We ran PBEsol on HSE06 geometries on a V_{Ge}-F_{i} pair in α-Ge (at the measured lattice, charge -1, spin 1, about Cs symmetry, nucleus: Ge with 4 Ge at 2.45 Å, 2.45 Å from the atom with the most spin, mean of 2 alike) (remark: the ground state is unsure; probably depends on the cell's size; not a gapped ground state in this method; the isotropic part lacks core polarization) and found that its isotropic hyperfine coupling A_iso of the ⁷³Ge nucleus is -5.33 MHz and its uniaxial part (A∥ − A_iso)/2 of the Ge-73 hyperfine tensor is -0.88 MHz.